DFT results

Formula & Case & Theory & Remark & Δz of NH$_3$ at 181.3 fs [Å] & Δz of NH$_3$ at 214.3 fs [Å] \\
\hline
non-crystalline Si$_3$N$_4$ with NH$_2$ and NH, rearranged, then with added HF at an areal density of 5.2 nm⁻² & recoil ejection of NH3 from the surface, single-trajectory MD, 0.5899 eV outward-normal recoil of the intact NH$_3$, which has no covalent bonds to the surface and its N 2.21 Å below the highest atom, 1.16 nm² cell, 0 K & r²SCAN molecular dynamics & may be off, as the trajectory didn't conserve energy well; a learned potential made the glass & 3.51 & 4.01 \\